Calculated properties

| Formula | Symmetry | Method | Volume per atom [Å³/atom] |
|---|---|---|---|
| KNb5Te8 | C2/m | r²SCAN+rVV10 | 25.6 |